DFT results

crystal & symmetry & case & functional & electronic density of states near the Fermi level (within about 0.4 eV) [states/eV per atom] \\
\hline
SnCdSe$_2$ & P4/mmm, no. 123 & - & PBEsol & 0.193 \\
FeCo$_2$NiSe$_6$ & R3, no. 146 & neutral interstitial Se (Se$_{\mathrm{i}}$), supercell size: 30 atoms & TM & 0.613 \\
ScTeSe & Cmcm, no. 63 & substitutional P on the Te site (P$_{\mathrm{Te}}$), x_P = 8.33% & HISS & 0.089 \\
CuMo$_7$N$_8$ & P3m1, no. 156 & dopants on mutually distant sites & r2SCAN+SOC & 0.423 \\